First-principles data

When CdBe<sub>3</sub>S<sub>2</sub>Te<sub>2</sub> (Pm) is calculated with PET-MAD-S 1.6 (machine-learned potential), the bulk modulus is 62 GPa.